First-principles data

Formula  Symmetry  Functional  Magnetic moment [Bohr magnetons per atom]
FePtNi₂Si₅  #44  GGA-PBEsol  0.03
Ba₃CoV₂O₉  #164  r2SCAN meta-GGA  0.20